Computed values

| formula | symmetry | system | theory | remark | result |
|---|---|---|---|---|---|
| Al | Fm-3m | randomly placed Zr atoms on Al sites, 2.9 per 100 lattice sites | r2SCAN on PBEsol geometries | - | approximate relative contribution of aluminum to the PDOS at E_F 82 %; approximate relative contribution of zirconium to the PDOS at E_F 18 % |
| cubic Mo | Im-3m | randomly placed W atoms on Mo sites, 25.0 defects per 100 lattice sites | r2SCAN on PBEsol geometries | - | approximate relative contribution of molybdenum to the PDOS at E_F 78 %; approximate relative contribution of tungsten to the PDOS at E_F 22 % |
| trigonal Ta2N | P-3m1 | randomly placed Ru atoms on Ta sites, Ta-site fraction 18%, overall site fraction 12.1/100 | r2SCAN on PBEsol geometries | - | approximate relative contribution of tantalum to the PDOS at E_F 68 %; approximate relative contribution of nitrogen to the PDOS at E_F 6 %; approximate relative contribution of ruthenium to the PDOS at E_F 26 % |
| orthorhombic NiSi | Pnma | randomly placed Ti atoms on Ni sites, Ni-site fraction 12%, overall site fraction 6.2/100 | r2SCAN on PBEsol geometries | a cell changed shape, which a film might not allow | approximate relative contribution of nickel to the PDOS at E_F 62 %; approximate relative contribution of silicon to the PDOS at E_F 16 %; approximate relative contribution of titanium to the PDOS at E_F 22 % |
| Ru | P63/mmc | randomly placed Mo atoms on Ru sites, 3.1 per 100 lattice sites | r2SCAN on PBEsol geometries | - | approximate relative contribution of ruthenium to the PDOS at E_F 97 %; approximate relative contribution of molybdenum to the PDOS at E_F 3 % |
| cubic Ir | Fm-3m | randomly placed Rh atoms on Ir sites, 25.0 defects per 100 lattice sites | r2SCAN on PBEsol geometries | - | approximate relative contribution of iridium to the PDOS at E_F 71 %; approximate relative contribution of rhodium to the PDOS at E_F 29 % |
| NiAl | Pm-3m | randomly placed Ti atoms on Al sites, 6.1 per 100 lattice sites, or 12% of the Al sites | r2SCAN on PBEsol geometries | - | approximate relative contribution of nickel to the PDOS at E_F 81 %; approximate relative contribution of aluminum to the PDOS at E_F 6 %; approximate relative contribution of titanium to the PDOS at E_F 13 % |
| cubic CoSi2 | Fm-3m | antisite disorder, Bragg–Williams order parameter 0.74, with 1 for perfect order and 0 for complete disorder, initialized ferromagnetically | DFT (PBEsol) | not fully relaxed | approximate relative contribution of cobalt to the PDOS at E_F 83 %; approximate relative contribution of silicon to the PDOS at E_F 17 % |